| Crystal | Symmetry | Functional | Distance to the next valence band of its spin [eV] |
|---|---|---|---|
| Mg14CoMnO16 | Pmmm | r²SCAN+U | 0.12 |